[DFT (r2SCAN)] AcMgPuO6 (space group #149): electron band mass = 12.00 m_e
[DFT (r2SCAN)] Cr2VS4 (space group #12): electron band mass = 1.80 m_e
[DFT (r2SCAN)] LiTaF6 (space group #148): electron band mass = 29.00 m_e
[DFT (r2SCAN)] La2MgTcO6 (space group C2/m): electron band mass = 3.40 m_e